Calculations on the CH₃C(CH₂)OH* + O* → CH₃C(CH)OH* + OH* step on the (0001) surface of Ru with r²SCAN+rVV10//rev-vdW-DF2 (remark: not checked against measurements) yield a reaction energy relative to isolated adsorbed species, without coadsorbate interactions of 0.35 eV.

Calculations on BOH* dissociation to OH* + B* at the (110) surface of molybdenum with RPBE//rev-vdW-DF2 (remark: not checked against measurements) yield a reaction energy relative to isolated adsorbed species, without coadsorbate interactions of 0.30 eV.